We ran a dielectric-dependent hybrid + spin-orbit coupling on the β-Ga1.75In0.25O3/β-In0.5Al1.5O3 interface, strained to β-In0.5Al1.5O3 (2̄01) and found that its E_c(second layer) - E_c(first layer) is 1.038 eV, its calculated band gap E_g of the first layer is 4.863 eV and its calculated band gap E_g of the second layer is 6.111 eV. We ran HSE06 + spin-orbit coupling on the Mg₀.₆₈₇₅Hg₀.₃₁₂₅Te/InSb interface, strained to InSb (110) and found that its E_v(first layer) - E_v(second layer) is -0.932 eV, its calculated band gap E_g of the first layer is 1.558 eV and its calculated band gap E_g of the second layer is 0.077 eV. When a film of K(110) on W₂C(101) (ζ-Fe2N structure) is calculated with r2SCAN+rVV10, the interface separation energy is 1.10 J/m^2, the W_ad (capped at 2γ_metal) is 0.26 J/m^2, the angle of contact is 0 ° and the interlayer distance at the interface is 2.36 Å. When Pm-3m BaZrO3(100) on Ima2 Sr2In2O5(100) is calculated with r2SCAN+rVV10, the shortest interatomic distance across the interface is 1.94 Å. When a tetragonal TiAl(101)/monoclinic YNbO₄(221̄) stack is calculated with r2SCAN+rVV10, the shortest interatomic distance across the interface is 1.87 Å and the dipole-induced potential shift at the interface is 0.43 eV. We ran r2SCAN+rVV10 with HSE06 band edges on a trigonal Ce₂N₂Se(011̄1)/rhombohedral KDyS₂(101̄1) heterostructure (remark: 4f levels left out) and found that its E_v(film) - E_v(substrate) is 0.21 eV and its E_c(film) - E_c(substrate) is -1.08 eV. We ran r²SCAN on a film of Cd₃Ca on Al₂O₃ (remark: a learned potential made the glass; this method failed a lab check: effective work function on HfO₂) and found that its effective work function is 3.527 eV. When ZrNi on c-BN(001) is calculated with r2SCAN with HSE06 band edges (remark: this method failed its lab check), the Φ_Bn is 3.37 eV and the Φ_Bp is 2.41 eV. We ran r2SCAN+rVV10 on a cubic Fe(100)/cubic NaI(100) stack (remark: this method failed a lab check: work of separation) and found that its work of separation per unit area is 0.45 J/m^2. We ran a dielectric-dependent hybrid + spin-orbit coupling on the Pb0.5Sr0.5SnO3/Ba0.5Sr0.5Hf0.75Ti0.25O3 interface, strained to Pb0.5Sr0.5SnO3 (001) and found that its E_v(first layer) - E_v(second layer) is 0.653 eV, its calculated band gap E_g of the first layer is 3.290 eV and its calculated band gap E_g of the second layer is 4.626 eV. We ran HSE06 + spin-orbit coupling on the Zn₀.₉₃₇₅Mg₀.₀₆₂₅O/Zn₀.₆₂₅Mg₀.₃₇₅O interface, strained to ZnO (0001) and found that its E_c(second layer) - E_c(first layer) is 0.427 eV, its calculated band gap E_g of the first layer is 2.606 eV and its calculated band gap E_g of the second layer is 3.341 eV. We ran r2SCAN+rVV10 with HSE06 band edges on 1L-Bi₂Se₃/Cu₃Au(111) (remark: this method failed a lab check: a barrier's change between two contacts, against spectra) and found that its Φ_Bp is 1.776 eV.